Computed values

Mg₃N₃Sc (P6₃/mmc, #194) was studied in DFT-r2SCAN, where its magnetic moment equals 0.00 μB/atom.
lithium strontium germanate (I4̄2m, #121) was studied in DFT-r2SCAN, where its magnetic moment equals 0.00 μB/atom.
Within r2SCAN+rVV10, GaGe₂NaSe₆ (Cc, #9) is found to have a magnetic moment of 0.00 μB/atom.
CoNb₂S₆ (P3̄m1, #164) was studied in r2SCAN+rVV10 (remark: the magnetic order is undecided), where its magnetic moment equals 0.00 μB/atom.
CaIr (Pm3̄m, #221) was studied in DFT-r2SCAN, where its magnetic moment equals 0.00 μB/atom.
V18PtSi18As17 (P4mm) was studied in DFT-r2SCAN, where its magnetic moment equals 0.00 μB/atom.
Within DFT-HSE06, Ca₇MgO₁₂V₄ (P3m1, #156) is found to have a magnetic moment of 0.00 μB/atom.
Within r2SCAN+rVV10, Si₂C₂H (P3̄m1, #164) is found to have a magnetic moment of 0.00 μB/atom.
Within DFT-r2SCAN, GaN₄PZn₂ (Pmn2₁, #31) is found to have a magnetic moment of 0.00 μB/atom.
As₈Ni₂Zr₇ (Pm, #6) was studied in DFT-r2SCAN, where its magnetic moment equals 0.00 μB/atom.
Mg3V2O8 (Cmce) was studied in HSEsol, where its magnetic moment equals 0.00 μB/atom.
Within r2SCAN+rVV10, CuLiMg₂Na₂Te₄ (C2/m, #12) is found to have a magnetic moment of 0.00 μB/atom.